| crystal | space group | case | theory | result |
|---|---|---|---|---|
| Ti$_3$C$_2$N | No. 71 | - | GGA-PBEsol | mean atomic volume 9.7 A^3/atom |
| TiTaC2 | R-3m | (11-20) surface, 7.7 Å film | GGA-PBEsol | E$_{surf}$ 3.82 J/m2 |